Simulation summary

We ran HSE on Sc on Hf's site next to Si on Hf's site in HfO2 (Pca21) (charge 0, spin 1/2, about C1 symmetry, nucleus: O with 1 Si at 1.77 Å, 1 Sc at 2.57 Å and 1 Hf at 2.65 Å, with the most spin) (remark: a lower, rearranged state exists; the electron may be partly the host's own) and found that its smallest-magnitude principal value of the ¹⁷O hyperfine tensor is 69.8 MHz, its ¹⁷O HFC principal value A_ii (second largest in magnitude) is 70.7 MHz, its ¹⁷O A-tensor eigenvalue of largest magnitude is -293 MHz and its core spin-polarisation contribution to A_iso(¹⁷O) is 104 MHz.